CaScTe2 [R-3m] was studied in r²SCAN+rVV10, where its Fermi-level DOS including spin-orbit effects equals 0.56 per eV per atom.
Within r²SCAN, hexagonal ZnTi6Sb2 [P-62m, #189] is found to have a Fermi-level DOS including spin-orbit effects of 0.67 per eV per atom.
Within r²SCAN, rhombohedral IrNi8Sc3 [R3m, #160] is found to have a Fermi-level DOS including spin-orbit effects of 0.84 per eV per atom and a cohesive energy with SOC of 4.99 eV per atom.
tetragonal PbAgRb2F6 [I4/m, #87] was studied in r²SCAN, where its Fermi-level DOS including spin-orbit effects equals 0.16 per eV per atom.
Within r²SCAN+rVV10, hexagonal WTaSe4 [P-6m2, #187] is found to have a Fermi-level DOS including spin-orbit effects of 0.32 per eV per atom.
Within r²SCAN, tetragonal PtNi2Fe [P4/mmm, #123] is found to have a Fermi-level DOS including spin-orbit effects of 0.55 per eV per atom and a cohesive energy with SOC of 4.96 eV per atom.
Within r²SCAN, orthorhombic PtPd3V2 [Pmm2, #25] is found to have a Fermi-level DOS including spin-orbit effects of 0.59 per eV per atom.
rhombohedral Y8CAs3Te3 [R-3m, #166] was studied in r²SCAN+rVV10, where its Fermi-level DOS including spin-orbit effects equals 0.64 per eV per atom.
trigonal RhMn2Te6 [P-31m, #162] was studied in r²SCAN+rVV10, where its Fermi-level DOS including spin-orbit effects equals 0.23 per eV per atom.
Ac3PN5 [I4/mcm] was studied in r²SCAN, where its Fermi-level DOS including spin-orbit effects equals 0.34 per eV per atom.
Within r²SCAN+rVV10, rhombohedral AgSb2TeS3 [R-3m, #166] is found to have a Fermi-level DOS including spin-orbit effects of 0.35 per eV per atom.
monoclinic Pt5Ge [C2/m, #12] was studied in r²SCAN, where its Fermi-level DOS including spin-orbit effects equals 0.62 per eV per atom.
Within r²SCAN, orthorhombic IrMg2BiO8 [Cmmm, #65] is found to have a Fermi-level DOS including spin-orbit effects of 0.13 per eV per atom.
Within r²SCAN, orthorhombic SnPd5Mn2 [Pbam, #55] is found to have a Fermi-level DOS including spin-orbit effects of 0.20 per eV per atom.
cubic Sn2Sc6B [Fm-3m, #225] was studied in r²SCAN, where its Fermi-level DOS including spin-orbit effects equals 0.61 per eV per atom.
BaFe4Sb12 [Im-3] was studied in r²SCAN, where its Fermi-level DOS including spin-orbit effects equals 0.34 per eV per atom.